Computed values

- Cl₄PbSn (space group #31): GGA-PBE (remark: doubtful) lattice constant c 9.752 Å
- α-O₄Sr₂V, (001)-oriented surface, t_film = 18.9 Å: AM05 (remark: doubtful: it includes the strain energy of another functional's geometry) surface energy 0.68 J/m²
- Co₃GeHf₂Si₃ (space group #38): MACE-MPA-0 (machine-learned potential) elastic Debye temperature 343.9 K
- Mg2SnSiN4 (space group I-4), (100) surface, 9.4 Å film: PBE+D3 electron affinity 4.80 eV